DFT results

1. Si: the Si(001) surface with 1 C, 1 O and 2 H added, structure ccf191: PBEsol energy relative to the starting structure -0.03 eV